MgWS4 (space group P2/c) by DFT (LDA) => calculated electronic band gap 0.00 eV
VO3 (space group R-3m) by hybrid DFT (HSE06) => calculated electronic band gap 0.00 eV
In2Al5As7 (space group I-4m2) by r²SCAN+D4 => calculated electronic band gap 1.59 eV
Ca4AsSeSCl (space group I-4m2), under uniaxial strain of -0.5% in the [100] direction by DFT (r2SCAN) => calculated electronic band gap 1.76 eV
Bi2GeO5 (space group Cmc21), +2% equibiaxial strain in (001) by DFT (PBEsol) => calculated electronic band gap 2.40 eV; vs experimental value: Bi2GeO5 (orthorhombic, Cmc21): optical gap 3.35 eV (powder, nanostructure, from absorption edge near 370 nm, nanosheet microflowers, UV-vis diffuse reflectance)
CoAlSi (space group P21/m), under 3 GPa pressure by DFT (LDA) => calculated electronic band gap 0.00 eV
Ag10PtAu (space group Fmmm), +1.5% equibiaxial strain in (100) by DFT (PBEsol) => calculated electronic band gap 0.00 eV
MgTaSb (space group P4/nmm), lattice fixed to that of MgHfSb by WC => calculated electronic band gap 0.00 eV
TiSiC2 (space group P-4m2), at 4.5 GPa by hybrid DFT (HSE06) => calculated electronic band gap 1.54 eV
SrAgIn (space group C2/m) by DFT (r2SCAN) => calculated electronic band gap 0.00 eV
Al2ScPd3 (space group P4/mmm) by BEEF-vdW => calculated electronic band gap 0.00 eV
Mg2CdHgTe4 (space group P3m1), ε_biax = +2% in the (0001) plane, all other strains zero by DD-r²SCANH => calculated electronic band gap 1.25 eV
CdIn4P4Se (space group R3m), under +1.2% shear between [1-100] and [11-20] by hybrid DFT (HSE06) => calculated electronic band gap 1.18 eV
HfNb5C3N3 (space group P3m1) by AM05 => calculated electronic band gap 0.00 eV
NiSi2 (space group Fm-3m) by HSE12s => calculated electronic band gap 0.00 eV
Rb2CsKAg4S4 (space group C2/m), +1% equibiaxial strain in (100) by evGW0@r²SCAN => calculated electronic band gap 1.29 eV
Li2TeO3 (space group P321) by DD-r²SCANH => calculated electronic band gap 5.23 eV
Hf2Mo3Pt (space group R-3m) by PBEsol+DMFT => calculated electronic band gap 0.00 eV
AgLiHgSiS4 (space group I-4), lattice fixed to that of AgLiHgSiSe4 by hybrid DFT (HSE06) => calculated electronic band gap 1.68 eV
LaIrGe (space group P-6m2) by DFT (PBEsol) => calculated electronic band gap 0.00 eV; vs experimental value: LaIrGe (tI12 (LaPtSi), I41md): band gap 0 eV (a metal, no gap)
TiMo2S4Se2 (space group P-3m1) by hybrid DFT (HSE06) => calculated electronic band gap 0.00 eV
AlVO4 (space group F-43m), +2% equibiaxial strain in (001) by DD-RSH-CAM => calculated electronic band gap 8.07 eV
ZrIn3 (space group I4/mmm) by hybrid DFT (HSE06) => calculated electronic band gap 0.00 eV
Na2ZnSiSe4 (space group I-42m) by DFT (PBEsol) => calculated electronic band gap 1.92 eV
Sc4HfTiIr6 (space group C2/m), -1% equibiaxial strain in (100) by hybrid DFT (HSE06) => calculated electronic band gap 0.00 eV
Ti3WPd2 (space group Cmmm) by HSE12s+SOC => calculated electronic band gap 0.00 eV
NbTe (space group P-6m2) by PBEsol+DMFT => calculated electronic band gap 0.00 eV
NaIn3 (space group I4/mmm) by DFT (r2SCAN) => calculated electronic band gap 0.00 eV
CsRbLi2Zn2S4 (space group C2) by hybrid DFT (HSE06) => calculated electronic band gap 3.82 eV
RbIBr2 (space group P63/mmc) by rev-vdW-DF2 => calculated electronic band gap 1.69 eV
KTlGeCl6 (space group F-43m) by LDA+SOC => calculated electronic band gap 1.47 eV
alpha-MoTe2, under uniaxial strain of +1.5% in the [1-100] direction by hybrid DFT (HSE06) => calculated electronic band gap 1.08 eV; vs experimental value: unstrained MoTe2 (P63/mmc): band gap 1.0 eV (indirect, bulk)